When Zn on Si's site in Si2CN4 (Aea2) is calculated with r2SCAN, the Bader charge of the Zn atom in charge state -2 is 1.23 e.